First-principles data

| formula | system | method | remark | result |
|---|---|---|---|---|
| cleavage of surface-bound SiH2N(C(CH3)(NCH3))(CH3) into SiHN(C(CH3)(NCH3))(CH3) and H adsorbates on MnP-type RhSi(011) with silicon termination (lattice constants b < a < c) | - | optB88-vdW//rev-vdW-DF2 | not checked against measurements | ΔrE for separately adsorbed species -0.26 eV |
| Mg on Si's site in a stack of amorphous SiO2 between Ru(0001) electrodes with 1.1 more O per nm² | 2.8 Å from the electrode's outer plane at interface 1, at a site bonded to 4 O, 10.5×10¹³ per cm² | HSE | one site in one model; another form of the defect shifts it differently; run without spin; only its sign was checked against measurements | change in the barrier to electrons at the gate electrode (positive when the effective work function goes up) 1.35 eV |
| m-hafnium(IV) oxide | interstitial iridium atom, spin-polarized, total moment 1 μB at charge state +4 and 0 μB at charge state +3 | r²SCAN | an unsure charge correction; such values missed their lab check | Franck–Condon relaxation energy in charge state +4 after a vertical transition from charge state +3 0.72 eV; dimensionless Huang–Rhys coupling constant S for the defect relaxing in charge state +4 from its charge +3 geometry 16; ħΩ (charge +4, +4/+3 configuration coordinate) 36 meV; Franck–Condon relaxation energy in charge state +3 after a vertical transition from charge state +4 0.78 eV; dimensionless Huang–Rhys coupling constant S for the defect relaxing in charge state +3 from its charge +4 geometry 17; ħΩ (charge +3, +4/+3 configuration coordinate) 36 meV |
| gaseous Ti(SH)2 | name: bis(sulfanyl)titanium | binary-encounter-Bethe (BEB) theory on Hartree-Fock orbitals with an ωB97M-V threshold | not checked against measurements; Hartree-Fock's electronic state may differ from DFT's | total electron-impact ionization cross section at 8 eV 0.0206 Å²; total electron-impact ionization cross section at 10 eV 0.215 Å²; total electron-impact ionization cross section at 12 eV 1.37 Å²; total electron-impact ionization cross section at 15 eV 3.41 Å²; total electron-impact ionization cross section at 20 eV 6.46 Å²; total electron-impact ionization cross section at 30 eV 9.87 Å² |